DFT results

| Crystal | Symmetry | Theory | Remark | Volume [Å³ per atom] |
|---|---|---|---|---|
| LaTa2Fe3 | No. 123 | PET-OMat-S (machine-learned potential) | - | 16.2 |
| RhCo4Ga5 | No. 123 | PBEsol | - | 11.9 |
| Hf5ZrRu6 | No. 65 | PET-OMat-S (machine-learned potential) | - | 17.1 |
| Ni10PbSiAs2 | No. 139 | r2SCAN+rVV10 | - | 12.3 |
| HfSn3S4Se2Te2 | No. 8 | r2SCAN+D3(BJ) | - | 26.4 |
| YSc2S3 | No. 164 | PBEsol | - | 18.1 |
| IrCu3 | P63/mmc | PBEsol | - | 12.1 |
| Sc3C | No. 166 | r2SCAN | - | 19.8 |
| Cd5S3Se2 | Immm | PET-MAD-S 1.6 (machine-learned potential) | - | 21.3 |
| LiMnCl3 | R-3 | SevenNet-0 (machine-learned potential) | - | 21.1 |
| Rb2MnF5 | P4/mmm | TM | not the ground state | 18.3 |
| LaZn2GaGe | No. 44 | r2SCAN | - | 19.6 |
| NbSn2TeS3Se2 | Cm | rVV10 | - | 26.1 |
| Ca2SnTe3 | No. 164 | HSE06 | - | 32.7 |
| LaMoN2 | No. 123 | r2SCAN | - | 14.4 |
| Hf5Ga | No. 65 | r2SCAN | - | 20.7 |